Calculated properties

We ran PBEsol on HSE06 geometries on a chlorine dopant on an oxygen site neighboring a gallium dopant on an aluminum site (Cl_O–Ga_Al) in sapphire (alumina) (charge +2, spin 1/2, about C1 symmetry, nucleus: O with 4 Al at 1.90 to 2.10 Å, 2.34 Å from the atom with the most spin) and found that its isotropic ¹⁷O HFCC is -23.8 MHz, its anisotropic ¹⁷O hyperfine coupling constant b (A∥ = a + 2b) is -47.2 MHz, its ¹⁷O NQCC is -3.16 MHz and its local spin population from Voronoi analysis is 0.294 electrons. We ran r²SCAN on a Ga atom (bonded to 4 O; 2.83 Å from the defect) at an O vacancy (charge +2; the missing O was bonded to 1 In, 1 Ga and 1 Zn; nearest metals Ga at 2.4 Å, Zn at 2.6 Å, In at 2.6 Å, Ga at 2.8 Å and Ga at 2.9 Å) in amorphous multicomponent oxide with In, Ga and Zn cations in a mole ratio of 1:4:1 (remark: not checked against measurements; a learned potential made the glass; without the cell's charged background, about 0.2 eV higher per unit of positive charge; with the core hole its sign may differ) and found that its initial-state Ga 1s core-level binding energy shift relative to the Ga average in the defect-free film is -0.27 eV and its initial-state contribution to the Ga 1s binding energy shift, referenced to the same atom with no defect present is 0.18 eV. When SiH3(NiPr2) on Cl-terminated Si0.5Ge0.5(100)-(2×1), with one Cl per dimer atom (coverage 0.82 × 10¹⁴ cm⁻², molecular state) is calculated with r2SCAN+rVV10 (remark: not checked against measurements; one random arrangement of the alloy; at best metastable, as a reacted form is lower in r2SCAN+rVV10), the adsorption energy E_ads (negative = exothermic) is -0.43 eV. When an O atom (bonded to 2 Ga and 1 Zn; 3.35 Å from the defect) at an O vacancy (charge 0; the missing O was bonded to 2 In and 1 Ga; nearest metals In at 1.3 Å, In at 1.8 Å, Ga at 2.9 Å, Zn at 3.3 Å and Zn at 3.5 Å) in amorphous multicomponent oxide with In, Ga and Zn cations in a mole ratio of 1:3:2 is calculated with r²SCAN (remark: not checked against measurements; a learned potential made the glass; with the core hole its sign may differ), the initial-state O 1s core-level binding energy shift relative to the O average in the defect-free film is -0.16 eV and the initial-state contribution to the O 1s binding energy shift, referenced to the same atom with no defect present is 0.08 eV. When the reaction Cu(CH3)* → Cu* + CH3* on Al/Cu-terminated η2-CuAl(001) (axes b < c < a) is calculated with rev-vdW-DF2 (remark: this method missed its lab check), the activation energy from the adsorbed reactant is 0.64 eV. When rutile TiO2 codoped with 2 In_Ti and 1 Mo_Ti per 16 f.u. (stress-free P1 cell, most stable atomic arrangement found, axes from the ideal rutile unit cell (a ≤ b)) is calculated with GGA-PBEsol (remark: not checked against measurements; the rutile cell can't hold a distortion that may lower it), the unit-cell dimension a is 4.643 Å, the cell parameter along the b axis is 4.655 Å, the c-axis lattice constant is 2.992 Å, the volume per f.u. is 32.33 Å³ and the greatest deviation of any interaxial angle from 90° is 0.9 degrees. We ran RPBE on rescaled rev-vdW-DF2 geometries on the O/Ir(111) adlayer (oxygen coverage 15.5 nm⁻²) (remark: the same calculation in rev-vdW-DF2 missed its lab check on pure metals; metastable, as a structure with a displaced host atom lies lower) and found that its mean adsorption energy per adsorbed O atom with respect to gaseous H2O minus H2, negative = exothermic is 1.67 eV. We ran LAK on r2SCAN geometries on an O atom (bonded to 1 In and 2 Ga; 2.79 Å from the defect) at interstitial H (charge -1; as H on metal; nearest metals In at 1.9 Å, In at 1.9 Å, In at 2.8 Å, Ga at 3.0 Å and Ga at 3.1 Å) in amorphous In-Ga-Zn oxide (In:Ga:Zn = 2:3:1) (remark: such values missed their lab check; a learned potential made the glass; usually not the lowest form at this charge; includes a lasting rearrangement of the glass) and found that its C_Q(¹⁷O) is 5.13 MHz. When an O atom (neighbours Zn at 2.05 Å (which has 4 O), Zn at 2.06 Å (4 O), In at 2.14 Å (6 O), In at 2.16 Å (6 O)) in amorphous multicomponent oxide with In, Ga and Zn cations in a mole ratio of 2:1:3 (defect-free, melt-quenched sample 4, broadened by 1 eV, energy scale aligned to the experimental peak of ZnO) is calculated with LAK with a full core hole on r2SCAN geometries (remark: not checked against measurements; a learned potential made the glass), the X-ray absorption cross-section σ at O K-edge peak 1 of 3 is 1.01 Mb, the O K-edge absorption cross section at the 2nd of 3 peaks is 0.88 Mb and the O K-edge XANES peak cross-section (peak 3 of 3) is 0.47 Mb. When the band of the bend of CH bonded to two C and Mo (the 3rd highest in wavenumber of 3 such; 2 modes per cell) at the reacting site after the step C5H5* → C5H4* + H* (earlier: Cp is adsorbed alone) on clean Mo(110) surface (1.1 nm² supercell) is calculated with r2SCAN+rVV10 (remark: not checked against measurements; the product may have lower forms), the infrared intensity I_⊥ (per cell, field perpendicular to the surface plane) is 16 km/mol. When the band of the S-H stretch of weakly hydrogen-bonded SH bonded to three Zn (one mode per cell) at the reacting site before the step S-H* + HfCl4 → S-HfCl3* + HCl on zinc-blende ZnS(110) slab bearing two intact H2S, one SH and one H for every three surface Zn atoms (1.2 nm² supercell) is calculated with r2SCAN+rVV10 (remark: not checked against measurements), the infrared intensity I_⊥ (per cell, field perpendicular to the surface plane) is 4.1 km/mol. We ran DD-PBE0 on HSE06 geometries on a substitutional iridium dopant (Ir_C) in cubic diamond (carbon) (charge 0, spin 1/2, about C3v symmetry, nucleus: C with 3 C at 1.50 Å and 1 Ir at 1.84 Å, 1.84 Å from the atom with the most spin) and found that its isotropic ¹³C hyperfine coupling constant is 44.1 MHz, its dipolar ¹³C hyperfine coupling constant T (A∥ = a_iso + 2T) is 33.4 MHz and its local spin population from Voronoi analysis is 0.261 electrons. We ran r²SCAN on an O atom (bonded to 3 Ga; 3.85 Å from the defect) at interstitial H (charge +1; as a hydroxyl; nearest metals Ga at 2.4 Å, Ga at 2.4 Å, Ga at 2.6 Å, Ga at 2.7 Å and Ga at 3.4 Å) in glassy Ga2O3 (remark: such values missed their lab check; a learned potential made the glass) and found that its C_Q(¹⁷O) is 5.39 MHz and its asymmetry parameter η of the electric field gradient tensor is 0.35. When atomic H adsorbed on Si-terminated CoSi2(111) precovered with 6.1 H per nm² (1.49 nm² cell) is calculated with rev-vdW-DF2, the shortest interfacial H–Si bond, adsorbate H to surface Si is 1.51 Å. When an N atom (in C8H20N2OTa; bonded to C and Ta, and to Hf of the surface) of the adsorbed product of the step O-Ta(NtBu)(NEt2)2* + H2O → O-Ta(NtBu)(NEt2)(OH)* + HNEt2 (earlier: Ta(NtBu)(NEt2)3 binds at O-H and loses NEt2 as HNEt2) on hydroxylated monoclinic HfO2(-111), with 2.3 terminal OH and 2.3 bridging OH per nm² (coverage 0.76 per nm²) is calculated with PBEsol ΔSCF on r2SCAN+rVV10 geometries (remark: not checked against measurements; the product may have lower forms), the core-level N 1s binding-energy shift (relative to N bonded to C and Ta in gaseous Ta(NtBu)(NEt2)3) is -0.10 eV. When non-polar orthorhombic (Pbcn) Hf0.5Zr0.5O2 with Se on 3.12% of the anion sites (stress-free, one quasi-random Hf16Zr16O62Se2 cell) is calculated with r2SCAN+rVV10, the cell volume normalised by the number of cation sites is 37.39 Å³.